DFT results

α-cristobalite SiO2(101) with 4.9 single silanols per nm², band of the antisymmetric deformation of CH3 bonded to C (2 modes per cell) at the reacting site after the step O-H* + Ru(EtCp)(dmpd) → O-Ru(EtCp)* + Hdmpd (dmpd = 2,4-dimethylpentadienyl), 1.6 nm² cell
functional: r2SCAN+rVV10
remark: the product may have lower forms
participation of the named motion in the band: 75 %

H/Si(100)-(2×1) at 1 ML coverage (one H on each dimerized Si), band of the rock of CH3 bonded to N (the highest in wavenumber of 3 such; 2 modes per cell) at the reacting site after the step Si-H* + HfCp(NMe2)3 → Si-Hf(C5H5)(NMe2)2* + HNMe2, simulation cell of 1.2 nm²
functional: r2SCAN+rVV10
remark: the product may have lower forms
participation of the named motion in the band: 52 %